When SiH3 adsorbed on the clean m-HfO2(-111) surface (coverage 0.76 × 10¹⁴ cm⁻², molecular state) is calculated with r2SCAN+rVV10, the closest bonding distance of adsorbate Si to surface O is 1.65 Å and the largest Si-H bond length change, adsorbed minus free molecule is 0.009 Å.